Calculated properties

TiRuNiAl in Pmmm, Au substituting for Ru, 1 in 8; OFR2; density of states within about 0.4 eV of the Fermi level: 0.705 states/eV per atom
Li2Cu2TeO6 in No. 12, neutral copper antisite on the lithium site (Cu(Li)), 33 atoms/cell; r2SCAN; mean outward shift of the defect site's first shell of neighbours: -0.015 Å; largest shift of a host atom: 0.071 Å